Computed values

* Imma MgB7(010) on Pnma BaH2(100): r2SCAN+rVV10 interfacial work of separation 1.49 J/m2, smallest cross-interface atomic separation 1.25 Å, potential step due to the interface dipole 0.53 eV
* WO3(001)/Ta3N5(110) stack: r2SCAN+rVV10 with HSE06 band edges valence-band offset (film minus the substrate) -1.90 eV, conduction-band offset (film minus the substrate) -2.47 eV
* Pm-3m HfRu(110) on F-43m GaAs(110): r2SCAN+rVV10 with HSE06 band edges (remark: this method failed a lab check: a barrier's change between two metals on one substrate) Φ_Bn 0.51 eV, Φ_Bp 0.79 eV
* monolayer SnS stacked on monolayer MoTeSe: r2SCAN+rVV10 with HSE06 band edges conduction-band offset (top layer minus the bottom layer) 1.070 eV